Calculated properties

| crystal | space group | case | functional | remark | result |
|---|---|---|---|---|---|
| a-SiO₂ (4.1 F/nm²) | - | O atom (bonded to P, and to Si of the surface) of intact adsorbed BuPO3H2, θ = 0.69 nm⁻² | PBEsol ΔSCF on r²SCAN+rVV10 geometries | its lab check passed, but had no case like this; one small patch, and a learned potential made the glass; the surface is metastable, as it has a lower form | core-level O 1s binding energy (from the vacuum level of the adsorbate-free surface, calibrated to one measured line) 539.30 eV; core-level O 1s binding-energy shift (relative to the substrate's own line) 0.53 eV |
| clean (010)-oriented NiSi surface (Pnma convention, b shorter than a and c) | - | C atom (in C6H7; bonded to H and 2 C, and to Si of the surface) of reacted Pt(MeCp)Me3 (split into C2H6Pt (on Ni and Si), C6H7 (on Ni and Si) and CH3 (on Si)), θ = 0.89 nm⁻² | r²SCAN ΔSCF on r²SCAN+rVV10 geometries | its lab check passed, but had no case like this; the thin slab distorts; the surface is metastable, as it has a lower form; other products may be lower | core-level C 1s binding energy (from the Fermi level, calibrated to one measured line) 284.24 eV |
| elemental silver | Fm-3m | tensile loading in the [100] direction, uniaxial stress state | RPBE | the same calculation in r2SCAN missed its lab check; in r2SCAN an instability sets in before the peak | ideal tensile strength (first peak of the true stress) 10.2 GPa |
| (-111) face of β-ZrF₄ | - | ligand transfer F* + SiBr4 → Br* + SiFBr3, which hands Br to a top Zr atom (originally bonded to 6 F), 1.80 nm^2 surface supercell | r²SCAN+rVV10 | this method missed its lab check on barriers | activation barrier (from the adsorbed state) 0.87 eV; transition-state energy (relative to the separated reactants) 0.36 eV; reverse barrier (from the adsorbed products) 1.20 eV; overall barrier (largest rise from any state to a later one, desorption included) 0.87 eV |
| product complex formed when V(N(CH₃)₂)4 is protonolyzed by CH₃OH in the gas phase to V(N(CH₃)₂)3(CH₃O) and HN(CH₃)₂ | - | in the doublet electronic state | r²SCAN-D4//ωB97X-D3(BJ) | not checked against measurements | enthalpy at 298 K relative to the separated reactants -57.3 kJ/mol |
| hydroxylated wurtzite ZnO(0001), with 5.6 bridging OH per nm² | - | surface Zn atom (bonded to 4 O; 1.3 Å below the adsorbate-free surface's top heavy atom) beside adsorbed atomic O, coverage 0.92 per nm² | r²SCAN+rVV10 | the slab has an unscreened polarization field; a bond of the surface opens | shortest bond length Zn-O 1.95 Å; longest bond length Zn-O 2.11 Å |
| otherwise clean α phase of the c(4×4) reconstruction of GaAs(001) | - | reaction C(CH3)3* → H* + CH2C(CH3)2(g) (β-hydride elimination; the group's β H atom goes to a surface Ga atom that is two bonds from its site) at the two atoms of one dimer (Ga-C(CH3)3 and bare As), the block's central dimer, A_cell = 1.28 nm² | r²SCAN+rVV10 | not checked against measurements | activation barrier 1.79 eV; reverse barrier (from the adsorbed products) 1.16 eV |
| Sc(Me-amd)3 adsorbed on Al/Sc-terminated Al3Sc(111) precovered with 2.5 CH3CH(CH2)CH3 per nm² | - | 2.03 nm² cell, Me-amd: N,N'-dimethylacetamidinate | rev-vdW-DF2 | this method missed its lab check on clean surfaces | adsorption energy (negative if bound) -1.86 eV; change in adsorption energy from the clean surface (positive if weaker) 0.75 eV |
| cleavage of the In–P bond by aqueous OH⁻ in the In(OH)₂(H₂O)-PH₂ cluster model of InP | - | microsolvated by 6 additional H2O, c(etchant) = 1 mol/L, bond hydrolysis | ωB97M-V/SMD//B3LYP-D4 | this method missed its lab check; includes the metal's uptake of water; the metal may hold too few waters | Gibbs energy of the reactant complex relative to the separated reactants (25 °C) -47.0 kJ/mol; Gibbs energy of the first transition state relative to the separated reactants (In-P breaks, 25 °C) 52.2 kJ/mol; Gibbs energy of the intermediate relative to the separated reactants (with the bond broken and no new group other than water on the metal, 25 °C) 40.8 kJ/mol; Gibbs energy of the second transition state relative to the separated reactants (H transfer, 25 °C) 45.9 kJ/mol; Gibbs energy of the product complex relative to the separated reactants (25 °C) -17.8 kJ/mol |
| 4H-SiC | P63mc | Ga on Si's site next to Mg on Si's site, 4H polytype, charge -1, spin 1, on the hexagonal site of Si and the quasi-cubic site of Si, about C1 symmetry, nucleus: C with 3 Si at 1.85 to 1.87 Å and 1 Mg at 2.16 Å, 3.53 Å from the atom with the most spin | DD-PBE0 on HSE06 geometries | the ground state is unsure | isotropic ¹³C hyperfine coupling a 17.6 MHz; axial ¹³C hyperfine coupling b (A∥ = a + 2b) 22.5 MHz; net spin on the atom (in its Voronoi cell) 0.474 electrons |
| wurtzite GaN co-doped with Zn (16.7% of cation sites) and Si (16.7% of cation sites) | - | ε = +2% (biaxial), (0001) film, Ga₃₂Zn₈Si₈N₄₈ SQS supercell, collective wurtzite-to-wurtzite inversion via the layered-hexagonal geometry | DFT (PBEsol) | the same calculation in r2SCAN+rVV10 missed its lab check; real films switch at far lower fields | intrinsic coercive field from the path's steepest slope (forward) 37.7 MV/cm; intrinsic coercive field from the path's steepest slope (backward) 37.6 MV/cm |
| amorphous indium gallium zinc oxide with an atomic ratio of In:Ga:Zn = 3:2:1 | - | O atom (bonded to 2 Ga; to 1 In and 2 Ga without the defect; 3.69 Å from the defect) at interstitial H (charge -1; as a hydroxyl; nearest metals Ga at 2.3 Å, In at 2.5 Å, Ga at 2.5 Å, In at 2.6 Å and In at 2.9 Å) | LAK on r²SCAN geometries | such values missed their lab check; a learned potential made the glass; metals trap two of the electrons, and in HSE06 such forms are almost never as stable as charge +1; includes a lasting rearrangement of the glass | quadrupole coupling C_Q of ¹⁷O -4.43 MHz |